Calculated properties

Calculations on Co2Ni2SiGe3 [Pm] with PBEsol yield a density of states within about 0.2 eV of the Fermi level of 0.387 states/eV per atom.
Calculations on monoclinic NiPtRu$_2$ [C2/m, #12] with WC yield a density of states within about 0.2 eV of the Fermi level of 1.412 states/eV per atom and a mean Fermi velocity of 3.083 10⁵ m/s.
Calculations on Si5C4Ge [Imm2] with optB88-vdW yield a density of states within about 0.2 eV of the Fermi level of 0.081 states/eV per atom.
With MS2, we obtain for cubic AsGa [Fm$\bar{3}$m, #225] (at the lattice parameters of InAs) a density of states within about 0.2 eV of the Fermi level of 0.667 states/eV per atom and a mean Fermi velocity of 8.677 10⁵ m/s.